First-principles data

r2SCAN predicts that Ba4Ag2N (space group I4/mmm) has a ħω_p of 2.25 eV, a √⟨v_F²⟩ of 3.75 ×10⁵ m/s, a ρ0λ product of 38.6 ×10⁻¹⁶ Ω m², a minimum plasma energy ħω_p of 1.63 eV, a largest principal plasma frequency of 2.51 eV and a ρλ product along the best axis of 32.8 ×10⁻¹⁶ Ω m².